First-principles data

HSE06 hybrid DFT run on LaIrI [P-3m1] finished: computed band gap with spin-orbit coupling = 0.00 eV